calcite-type magnesium carbonate by PBEsol => theoretical bandgap 4.92 eV